Calculated properties

According to r²SCAN+rVV10, a near-interfacial O vacancy in the am-Al2O3/SnO(001) heterostructure (z = 2.6 Å into a-Al2O3 (z = 0 at interface 2), bonding neighbors: 3 Al) (remark: one site in one model; one charge is only metastable; a lower structure may be missing; the same calculation in HSE06 missed its lab check) has a (+2/+1) charge transition level above the VBM of SnO of 0.22 eV and a (+2/0) charge transition level above the VBM of SnO of -0.07 eV.